Formula & Space group & Case & Method & Remark & Result \\
\hline
hexagonal MoTaS4 & P-6m2 & antimony at the sulfur position (next to 3 Mo), 1 in 16 & r2SCAN+rVV10 & - & cell parameter a 3.274 Å; lattice parameter c 12.37 Å; mean distance between the dopant and its 3 nearest neighbours 2.768 Å; ΔV_atom/V_atom 1.517 % \\
monoclinic V6W5Mo & C2/m & niobium at the tungsten position (site 2 of 3), 1 in 10 & r²SCAN & - & cell parameter a 7.506 Å; b-axis lattice constant 13.03 Å; lattice parameter c 4.339 Å; mean distance between the dopant and its 8 nearest neighbours 2.688 Å; ΔV_atom/V_atom 0.700 % \\
orthorhombic AgCoF4 & Cmmm & tin at the cobalt position, 1 in 4 & r²SCAN & not the ground state & cell parameter a 7.355 Å; b-axis lattice constant 7.490 Å; lattice parameter c 3.161 Å; mean distance between the dopant and its 6 nearest neighbours 1.983 Å; ΔV_atom/V_atom 5.658 % \\
cubic SiC2N4 & Pn-3m & - & HSE & - & cell parameter a 6.636 Å; mass per unit volume 1.229 g/cm³; ⟨d_NN⟩ 1.267 Å; average nearest-neighbor distance around Si (CN = 4) 1.674 Å \\
Ti5Pd & Cmmm & - & r²SCAN & - & cell parameter a 4.411 Å; b-axis lattice constant 13.83 Å; lattice parameter c 3.239 Å; mass per unit volume 5.813 g/cm³; ⟨d_NN⟩ 2.731 Å; separation of the closest pair of atoms 2.716 Å \\
RhPtGa4 & P4/mmm & - & GGA-PBEsol & - & cell parameter a 4.136 Å; lattice parameter c 5.929 Å \\
TiPt2CuAl2 & P2/m & - & r²SCAN & - & cell parameter a 4.664 Å; b-axis lattice constant 7.946 Å; lattice parameter c 5.286 Å \\
trigonal ordered ZnS0.375Se0.5Te0.125 & P3m1 & - & r²SCAN & - & cell parameter a 3.971 Å; lattice parameter c 26.02 Å \\
TaNbW2 & P4/mmm & Ti substituting for Nb, 1 in 8 & r²SCAN & - & cell parameter a 3.222 Å; lattice parameter c 6.450 Å; mean distance between the dopant and its 8 nearest neighbours 2.792 Å; ΔV_atom/V_atom -0.302 % \\
cubic CuAl7 & Fm-3m & - & r²SCAN & - & cell parameter a 7.877 Å \\
monoclinic NbTi3O8 & C2/m & - & r²SCAN & - & cell parameter a 9.320 Å; b-axis lattice constant 5.961 Å; lattice parameter c 4.660 Å \\
tetragonal Nb2Ir2In & P4/mbm & tin at the indium position, 1 in 6 & r²SCAN & - & cell parameter a 7.713 Å; lattice parameter c 2.938 Å; mean distance between the dopant and its 14 nearest neighbours 3.141 Å; ΔV_atom/V_atom 0.105 % \\